DFT results

the reaction Ti(C6H6)2* → Ti(C6H6)* + C6H6* on Si-terminated C54-TiSi2(111) precovered with 13.2 H per nm², 1.82 nm² cell by optB88-vdW//rev-vdW-DF2 (remark: the same calculation in rev-vdW-DF2 missed its lab check on clean surfaces' barriers; the layer has a lower arrangement that the search missed; the surface itself rearranges; counts from the reactant's rearranged layer; the search may have missed a lower arrangement of the layer; may include a further rebuilding of the surface; DFT didn't follow the whole path; the saddle is mainly another motion than the bond's breaking; it binds differently on the clean surface; the clean surface's value is doubtful) -> change in transition-state energy from the clean surface, with both energies relative to the gas 0.09 eV
the reaction Rh(acac)(cod)* → Rh(CH3C(O)CHC(CH2)O)(cod)* + H* on Rh(211) precovered with 7.9 O per nm², 1.78 nm² cell, acac: acetylacetonate, cod: 1,5-cyclooctadiene by RPBE//rev-vdW-DF2 (remark: the clean surface was searched harder than the layer; it binds differently on the clean surface) -> change in transition-state energy from the clean surface, with both energies relative to the gas 1.66 eV
the reaction PtCl2(CO)2* → PtCl2(CO)* + CO* on Si-terminated PtSi(011) (axes b < a < c) precovered with 15.8 Si per nm², 1.58 nm² cell by optB88-vdW//rev-vdW-DF2 (remark: the same calculation in rev-vdW-DF2 missed its lab check on clean surfaces' barriers; the search may have missed a lower arrangement of the layer; only an estimate, as no saddle converged; the clean surface's value is doubtful) -> change in transition-state energy from the clean surface, with both energies relative to the gas 0.51 eV
reaction SiCl* + H* → HCl* + Si* on Ni-terminated δ-Ni2Si(100) (axes b < a < c) precovered with 15.3 Si per nm², A = 1.05 nm² by rev-vdW-DF2 (remark: this method missed its lab check on clean surfaces' barriers; the barrier may be too high, as the path starts above the reactants' lowest state; it binds differently on the clean surface) -> change in transition-state energy from the clean surface, with both energies relative to the gas 1.02 eV
reaction AlH3(N(CH3)3)* → AlH3* + N(CH3)3* on Mo(110) precovered with 2.9 (CH3)3CN per nm², A = 1.75 nm² by rev-vdW-DF2 (remark: this method missed its lab check on clean surfaces' barriers; the clean surface was searched harder than the layer; only an estimate, as no saddle converged; the clean surface's cell may differ in width) -> change in transition-state energy from the clean surface, with both energies relative to the gas 0.72 eV
the reaction Ni(iPr-amd)2* → Ni(CH3CH(CH3)NC(CH3)NC(CH3)CH3)(iPr-amd)* + H* on Al/Ni-terminated NiAl(110) precovered with 4.9 C2H5 per nm², 1.64 nm² cell, iPr-amd: N,N'-diisopropylacetamidinate by RPBE//rev-vdW-DF2 (remark: the barrier may be too high, as the path starts above the reactants' lowest state; the clean surface was searched harder than the layer; it binds differently on the clean surface) -> change in transition-state energy from the clean surface, with both energies relative to the gas 1.00 eV
reaction Ir(cod)(Cp)* → Ir(cod)* + (Cp)* on Ir(111) precovered with 1.2 (Cp) per nm², 1.61 nm² cell, cod: 1,5-cyclooctadiene by rev-vdW-DF2 (remark: this method missed its lab check on clean surfaces' barriers; DFT didn't follow the whole path; it binds differently on the clean surface; the clean surface's value is doubtful) -> change in transition-state energy from the clean surface, with both energies relative to the gas 0.20 eV
the reaction Ru(CH2CHCHCH2)(CO)3* → Ru(CH2CHCHCH)(CO)3* + H* on Ru(0001) precovered with 7.5 NH per nm², 1.59 nm² cell by RPBE//rev-vdW-DF2 (remark: the layer has a lower arrangement that the search missed; it binds differently on the clean surface) -> change in transition-state energy from the clean surface, with both energies relative to the gas 2.25 eV
SiH2Cl2* → SiH2Cl* + Cl* on CoSi2(111), Si-terminated, 1.3 iPr-amd nm⁻² precoverage, 1.49 nm² cell, iPr-amd: N,N'-diisopropylacetamidinate by rev-vdW-DF2 (remark: this method missed its lab check on clean surfaces' barriers; the clean surface was searched harder than the layer; the clean surface's cell may differ in width) -> change in transition-state energy from the clean surface, with both energies relative to the gas 0.12 eV
the reaction NiCl2* → NiCl* + Cl* on Ni/Si-terminated NiSi(111) precovered with 7.8 Ni per nm², 1.16 nm² cell by optB88-vdW//rev-vdW-DF2 (remark: the same calculation in rev-vdW-DF2 missed its lab check on clean surfaces' barriers; the barrier may be too high, as the path starts above the reactants' lowest state; the saddle has no imaginary mode on a rigid slab; the clean surface's value is doubtful) -> change in transition-state energy from the clean surface, with both energies relative to the gas -0.35 eV
dissociation step Al(CH3)2Cl(ad) → Al(CH3)Cl(ad) + CH3(ad) on Al/Sc-terminated Al3Sc(111) precovered with 10.3 × 10¹⁴ Sc atoms/cm², A = 1.16 nm² by r²SCAN+rVV10//rev-vdW-DF2 (remark: the same calculation in rev-vdW-DF2 missed its lab check on clean surfaces' barriers; the barrier may be too high, as the path starts above the reactants' lowest state; may include the slab's own magnetism; the clean surface's value is doubtful) -> change in transition-state energy from the clean surface, with both energies relative to the gas -1.38 eV
reaction Si2Cl6* → SiCl2SiCl3* + Cl* on Si-terminated tetragonal MoSi2(112) precovered with 1.8 C6H6 per nm², A = 1.65 nm² by RPBE//rev-vdW-DF2 (remark: the clean surface's cell may differ in width; the clean surface's value is doubtful; it binds differently on the clean surface) -> change in transition-state energy from the clean surface, with both energies relative to the gas 0.06 eV
dissociation of adsorbed SiH2I2 into adsorbed SiH2I and I on the F-covered, Si-terminated Mo3Si(110) surface (14.8 F nm⁻²), A = 1.35 nm² by rev-vdW-DF2 (remark: this method missed its lab check on clean surfaces' barriers; the layer has a lower arrangement that the search missed; the surface itself rearranges; counts from the reactant's rearranged layer; the top may be too high, as its layer is in a higher form than the reactant's; may include a further rebuilding of the surface; only an estimate, as no saddle converged; it binds differently on the clean surface) -> change in transition-state energy from the clean surface, with both energies relative to the gas 3.60 eV
dissociation step AlH(CH3)2(ad) → AlH(CH3)(ad) + CH3(ad) on Al/Ir-terminated IrAl(110) precovered with 15.6 × 10¹⁴ Ir atoms/cm², A = 1.02 nm² by r²SCAN+rVV10//rev-vdW-DF2 (remark: the same calculation in rev-vdW-DF2 missed its lab check on clean surfaces' barriers; the clean surface was searched harder than the layer; the clean surface's value is doubtful; further bonds break past the saddle) -> change in transition-state energy from the clean surface, with both energies relative to the gas -0.43 eV
reaction Ru(Me-amd)2(CO)2* → Ru(Me-amd)(CO)2* + Me-amd* on Al-terminated RuAl(100) precovered with 4.3 C2H5 per nm², 1.61 nm² cell, Me-amd: N,N'-dimethylacetamidinate by optB88-vdW//rev-vdW-DF2 (remark: the same calculation in rev-vdW-DF2 missed its lab check on clean surfaces' barriers; the barrier may be too high, as the path starts above the reactants' lowest state; only an estimate, as no saddle converged; it binds differently on the clean surface; the clean surface's value is doubtful) -> change in transition-state energy from the clean surface, with both energies relative to the gas 1.92 eV
reaction Al(CH3)2Cl* → Al(CH3)2* + Cl* on Al-terminated γ-TiAl(110) precovered with 8.8 CH3 per nm², A = 1.37 nm² by RPBE//rev-vdW-DF2 (remark: the layer has a lower arrangement that the search missed; the barrier may be too high, as the path starts above the reactants' lowest state; the saddle has no imaginary mode on a rigid slab; the surface itself rearranges; counts from the reactant's rearranged layer; the top may be too high, as its layer is in a higher form than the reactant's; the search may have missed a lower arrangement of the layer; may include a further rebuilding of the surface; the layer is metastable; it binds differently on the clean surface) -> change in transition-state energy from the clean surface, with both energies relative to the gas 3.26 eV
SiH3N(CH3)2* dissociating to SiH2N(CH3)2* + H* on Co/Si-terminated CoSi(100) at 0.6 iPr-dad/nm², 1.56 nm² cell, iPr-dad: 1,4-diisopropyl-1,4-diazabutadiene by rev-vdW-DF2 (remark: this method missed its lab check on clean surfaces' barriers; the clean surface's cell may differ in width) -> change in transition-state energy from the clean surface, with both energies relative to the gas 0.05 eV
WF6_ads + H_ads → WF5_ads + HF_ads on the Si-terminated tetragonal WSi2(112) surface pre-covered by 7.2 hydrogen atoms per square nanometre, A = 1.24 nm² by optB88-vdW//rev-vdW-DF2 (remark: the same calculation in rev-vdW-DF2 missed its lab check on clean surfaces' barriers; the layer rearranges into a higher form than its reference, and a lower one may exist; only an estimate, as no saddle converged; the clean surface's value is doubtful; it binds differently on the clean surface) -> change in transition-state energy from the clean surface, with both energies relative to the gas 1.55 eV
reaction Cu(dmap)2* → Cu(dmap)* + dmap* on Al-terminated θ-CuAl2(001) precovered with 15.9 Al per nm², 1.83 nm² cell, dmap: 1-dimethylamino-2-propoxide by rev-vdW-DF2 (remark: this method missed its lab check on clean surfaces' barriers; the surface itself rearranges; the clean surface was searched harder than the layer; it binds differently on the clean surface; the clean surface's value is doubtful) -> change in transition-state energy from the clean surface, with both energies relative to the gas 0.38 eV
the reaction Si3H8* → SiH3SiH2* + SiH3* on Si-terminated NbSi2(10-12) precovered with 16.9 Nb per nm², 1.53 nm² cell by r²SCAN+rVV10//rev-vdW-DF2 (remark: the same calculation in rev-vdW-DF2 missed its lab check on clean surfaces' barriers; the surface itself rearranges; the layer rearranges into a lower form than its reference; the layer is metastable; only an estimate, as no saddle converged; a reactant or product has no intact minimum; the clean surface's value is doubtful) -> change in transition-state energy from the clean surface, with both energies relative to the gas -1.18 eV
the reaction HF* → F* + H* on Ru/Si-terminated CsCl-type RuSi(110) precovered with 10.3 F per nm², 0.97 nm² cell by rev-vdW-DF2 (remark: this method missed its lab check on clean surfaces' barriers; the layer has a lower arrangement that the search missed; the barrier may be too high, as the path starts above the reactants' lowest state; the surface itself rearranges; counts from the reactant's rearranged layer; the top may be too high, as its layer is in a higher form than the reactant's; the search may have missed a lower arrangement of the layer; may include a further rebuilding of the surface; the layer is metastable; a lower path, on which other bonds change too, may exist; it binds differently on the clean surface) -> change in transition-state energy from the clean surface, with both energies relative to the gas 0.86 eV